Computed values

Re<sub>2</sub>OsN (space group P-6m2, #187) by a learned potential, on a structure that the potential relaxed and DFT didn't => volume of the MLFF-optimized structure without DFT optimization 12.00 Å³ per atom, MLIP formation energy (MLIP-relaxed structure, no DFT relaxation) 0.062 eV atom⁻¹, energy relative to competing phases from a machine-learning potential, on a geometry optimized with the potential but not with DFT 129 meV per atom
HfSiP (space group Cmcm) by a learned potential, on a structure that the potential relaxed and DFT didn't => volume of the MLFF-optimized structure without DFT optimization 15.96 Å³ per atom, MLIP formation energy (MLIP-relaxed structure, no DFT relaxation) -0.648 eV atom⁻¹, energy relative to competing phases from a machine-learning potential, on a geometry optimized with the potential but not with DFT 313 meV per atom
Sc<sub>8</sub>O<sub>5</sub>N (space group C222, #21) by a learned potential, on a structure that the potential relaxed and DFT didn't => volume of the MLFF-optimized structure without DFT optimization 12.66 Å³ per atom, MLIP formation energy (MLIP-relaxed structure, no DFT relaxation) -2.568 eV atom⁻¹, energy relative to competing phases from a machine-learning potential, on a geometry optimized with the potential but not with DFT 111 meV per atom
BeCrF<sub>4</sub> (space group Pnma, #62) by a learned potential, on a structure that the potential relaxed and DFT didn't => volume of the MLFF-optimized structure without DFT optimization 12.02 Å³ per atom, MLIP formation energy (MLIP-relaxed structure, no DFT relaxation) -3.093 eV atom⁻¹, energy relative to competing phases from a machine-learning potential, on a geometry optimized with the potential but not with DFT 23 meV per atom
Nb<sub>2</sub>VO<sub>4</sub> (space group Pbcn, #60) by a learned potential, on a structure that the potential relaxed and DFT didn't => volume of the MLFF-optimized structure without DFT optimization 10.92 Å³ per atom, MLIP formation energy (MLIP-relaxed structure, no DFT relaxation) -2.377 eV atom⁻¹, energy relative to competing phases from a machine-learning potential, on a geometry optimized with the potential but not with DFT 87 meV per atom
Gd<sub>3</sub>RuON<sub>4</sub> (space group I4/mcm, #140) by a learned potential, on a structure that the potential relaxed and DFT didn't => volume of the MLFF-optimized structure without DFT optimization 13.17 Å³ per atom, MLIP formation energy (MLIP-relaxed structure, no DFT relaxation) -1.326 eV atom⁻¹, energy relative to competing phases from a machine-learning potential, on a geometry optimized with the potential but not with DFT 315 meV per atom
Pt<sub>2</sub>TcO<sub>4</sub> (space group C2/m, #12) by a learned potential, on a structure that the potential relaxed and DFT didn't => volume of the MLFF-optimized structure without DFT optimization 11.64 Å³ per atom, MLIP formation energy (MLIP-relaxed structure, no DFT relaxation) -0.787 eV atom⁻¹, energy relative to competing phases from a machine-learning potential, on a geometry optimized with the potential but not with DFT 127 meV per atom
ZnVPN<sub>4</sub> (space group R3, #146) by a learned potential, on a structure that the potential relaxed and DFT didn't => volume of the MLFF-optimized structure without DFT optimization 11.86 Å³ per atom, MLIP formation energy (MLIP-relaxed structure, no DFT relaxation) -0.439 eV atom⁻¹, energy relative to competing phases from a machine-learning potential, on a geometry optimized with the potential but not with DFT 229 meV per atom
BiSn<sub>2</sub>O<sub>6</sub> (space group P4<sub>2</sub>/mnm, #136) by a learned potential, on a structure that the potential relaxed and DFT didn't => volume of the MLFF-optimized structure without DFT optimization 12.84 Å³ per atom, MLIP formation energy (MLIP-relaxed structure, no DFT relaxation) -1.569 eV atom⁻¹, energy relative to competing phases from a machine-learning potential, on a geometry optimized with the potential but not with DFT 108 meV per atom
OsSiTe (space group Pmn21) by a learned potential, on a structure that the potential relaxed and DFT didn't => volume of the MLFF-optimized structure without DFT optimization 18.46 Å³ per atom, MLIP formation energy (MLIP-relaxed structure, no DFT relaxation) -0.094 eV atom⁻¹, energy relative to competing phases from a machine-learning potential, on a geometry optimized with the potential but not with DFT 198 meV per atom
Cu3ZnO4 (space group P4/m) by a learned potential, on a structure that the potential relaxed and DFT didn't => volume of the MLFF-optimized structure without DFT optimization 10.36 Å³ per atom, MLIP formation energy (MLIP-relaxed structure, no DFT relaxation) -0.854 eV atom⁻¹, energy relative to competing phases from a machine-learning potential, on a geometry optimized with the potential but not with DFT 169 meV per atom
Sc<sub>3</sub>ZrC<sub>3</sub>O (space group Pm-3m, #221) by a learned potential, on a structure that the potential relaxed and DFT didn't => volume of the MLFF-optimized structure without DFT optimization 12.26 Å³ per atom, MLIP formation energy (MLIP-relaxed structure, no DFT relaxation) -1.458 eV atom⁻¹, energy relative to competing phases from a machine-learning potential, on a geometry optimized with the potential but not with DFT 35 meV per atom
La3Sb2Te3 (space group Cmcm) by a learned potential, on a structure that the potential relaxed and DFT didn't => volume of the MLFF-optimized structure without DFT optimization 32.60 Å³ per atom, MLIP formation energy (MLIP-relaxed structure, no DFT relaxation) -1.562 eV atom⁻¹, energy relative to competing phases from a machine-learning potential, on a geometry optimized with the potential but not with DFT 35 meV per atom